First-principles data

We ran r2SCAN+rVV10 on the reaction WF6 → WF5* + F* at a full inhibitor layer of bis(dimethylamino)dimethylsilane (bound by SiMe2(NMe2)2 → SiC4H12N* + C2H6N*; 1.3 per nm²), less one molecule per cell, on clean (110) facet of W (lateral cell area: 1.48 nm²) and found that its shorter active W-F distance in the transition state is 2.27 angstrom, its larger reactive W-F separation at the transition state is 2.54 angstrom and its transition-state W–W distance between the reacting atoms is 2.70 angstrom.